Task: estimate the PET-MAD, in a cluster expansion on structures that the potential relaxed and DFT didn't result for rhombohedral Pb3CdSe4 (R-3m, #166) (pair: Cd Pb) (remark: not scaled to DFT).
Answer: antisite defect fraction xAS(1000 K) from a DFT-scaled MLFF cluster expansion 75 % and DFT-scaled ordering energy (ML potential cluster expansion) 6 meV/atom